DFT results

Compound & Symmetry & Method & Result \\
\hline
monoclinic Fe₅Cl₁₂ & P2/m & r2SCAN+U+rVV10 & density ρ 3.07 g cm⁻³; signed distance to the hull of all other phases (positive above) 12 meV per atom \\
cubic Ra₂MgPoO₆ & Fm3̄m & r2SCAN & density ρ 8.69 g cm⁻³; signed distance to the hull of all other phases (positive above) -52 meV per atom; cohesive energy (E_coh) 4.59 eV/atom \\
cubic Cs₃KPd & Pm3̄m & PBE & density ρ 2.52 g cm⁻³; signed distance to the hull of all other phases (positive above) 70 meV per atom; cohesive energy (E_coh) 1.28 eV/atom; density of states at the Fermi level 0.06 per eV per atom \\
Rb3AuSn4 & Pmmn & r2SCAN & density ρ 4.85 g cm⁻³; cohesive energy (E_coh) 2.73 eV/atom \\